the reaction Ru(CH3)F4* → RuF4* + CH3* on Al/Ru-terminated RuAl(110) was studied in rev-vdW-DF2 (remark: this method missed its lab check; the barrier may be far too high, as the top wasn't joined to the reactant; no saddle, as the path falls straight to the products), where its energy of the highest point on the proposed path relative to the adsorbed reactant equals 0.42 eV.